First-principles data

When W substituting for Co at the (112)[11̄0] Σ3 symmetric tilt grain boundary in fluorite-type CoSi₂ (one solute atom per 1.04 nm²) is calculated with RPBE (remark: not checked against measurements; the fracture surfaces are metastable; a lower, rearranged form isn't counted), the Rice-Wang change in the work of separation per solute atom (negative if embrittling) (solute left where the cleavage finds it) is 0.07 eV.